Calculated properties

Within MS-PBEl, Co2PdSi5Ti in No. 156 is found to have a D(E) averaged from about 0.2 eV below to about 0.2 eV above E_F of 0.423 states/eV per atom.